Simulation summary

bare W(110), reaction HfCp(NMe2)3 → C11H22HfN3* + H* (by C-H scission; HfCp(NMe2)3 = (cyclopentadienyl)tris(dimethylamido)hafnium) at a full inhibitor layer of trichloro(propyl)silane (bound by Si(nPr)Cl3 → SiC3H7* + 3 Cl*; 1.3 per nm²), less one molecule per cell,, 1.48 nm² cell; r2SCAN+rVV10 (remark: an unconfirmed saddle; the inhibitors move aside, over an unknown barrier); d_TS(C–H), reacting atoms 1.44 Å; d_TS(H–W), reacting atoms 1.84 Å; d_TS(C–W), reacting atoms 2.49 Å